Calculated properties

compound; case; theory; remark; result
Si at the Ir(111)/Ti(0001) coincidence interface; one solute atom per 1.02 nm², matched at 16:13 surface cells, rotated by 13.9°, Ti strained by 2.7% and 2.7%; DFT-PBEsol; "not checked against measurements; an idealized interface, with no sites tried inside the Ti; the interface's composition is only metastable; a lower structure may exist"; impurity segregation energy from substitutional solution in bulk iridium, energetically most favourable site (negative if bound) -0.20 eV
Nb at the Ir Σ3 (112)[1-10] symmetric tilt GB (fcc); one solute atom per 0.72 nm²; DFT-PBEsol; the same calculation in r2SCAN missed its lab check; impurity segregation energy from substitutional solution in bulk iridium, energetically most favourable site (negative if bound) 0.13 eV
Zn at the Ir(111)/TiN(111) coincidence interface with N-terminated TiN; one solute atom per 1.02 nm², matched at 16:13 surface cells, rotated by 13.9°, TiN strained by 0.8% and 0.8%; RPBE; "not checked against measurements; an idealized interface, with no sites tried inside the TiN"; impurity segregation energy from substitutional solution in bulk iridium, energetically most favourable site (negative if bound) -0.70 eV
solute Mo at the coherent Ir(111)/Ru(0001) heterointerface; substituting for Ir 1.1 Å from the interface plane, one solute atom per 0.77 nm², matched at 1:1 surface cells, rotated by 0°, Ru strained by 0.5% and 0.5%; DFT-r2SCAN; "not checked against measurements; an idealized interface, with no sites tried inside the Ru"; E_seg vs. substitutional solute in bulk Ir (E_seg < 0: segregation favored) 0.43 eV
magnesium at the coincidence-lattice interface of iridium (111) with the (0001) face of β-phase Si3N4; substituting for Ir 0.4 Å from the interface plane, one solute atom per 1.60 nm², matched at 25:3 surface cells, rotated by 30°, Si3N4 strained by 3.2% and 3.2%; DFT-r2SCAN; "not checked against measurements; an idealized interface, with no sites tried inside the Si3N4"; E_seg vs. substitutional solute in bulk Ir (E_seg < 0: segregation favored) -1.22 eV
Ta at the metal/ceramic-type coincidence boundary joining Ir(111) to the Si-terminated (111) face of 3C-SiC; one solute atom per 0.77 nm², matched at 4:3 surface cells, rotated by 30°, SiC strained by 1.9% and 1.9%; DFT-r2SCAN; "not checked against measurements; an idealized interface, with no sites tried inside the SiC"; impurity segregation energy from substitutional solution in bulk iridium, energetically most favourable site (negative if bound) -0.18 eV
Co-segregated Ir(111)/wz-AlN(000-1) coincidence interface, N-terminated; one solute atom per 0.77 nm², matched at 4:3 surface cells, rotated by 30°, AlN strained by 1% and 1%; RPBE; "not checked against measurements; an idealized interface, with no sites tried inside the AlN"; impurity segregation energy from substitutional solution in bulk iridium, energetically most favourable site (negative if bound) -0.14 eV
interfacial Ni in the Ir(111)/Ta-TaN(0001) coincidence interface (Ta-terminated TaN, WC structure type); one solute atom per 1.02 nm², matched at 16:13 surface cells, rotated by 13.9°, TaN strained by 2.7% and 2.7%; DFT-r2SCAN; "not checked against measurements; an idealized interface, with no sites tried inside the TaN"; impurity segregation energy from substitutional solution in bulk iridium, energetically most favourable site (negative if bound) -0.31 eV